Calculated properties

formula	space group	method	volume [A^3/atom]
rhombohedral AlZnCuCa	R3m	r²SCAN	20
W2Pt4Ni3	C2/m	r²SCAN	14
orthorhombic ordered AlP0.8Sb0.2	Imm2	GGA-PBEsol	22
MgCd3S3Se	Pmmm	r²SCAN	20
rhombohedral CrRbSe2	R3m	mBEEF	25
orthorhombic Zn3Mg2SSe4	Imm2	r²SCAN	23
monoclinic HfWS4	C2/m	BEEF-vdW	22
rhombohedral La8Sb5S3	R-3m	r²SCAN	32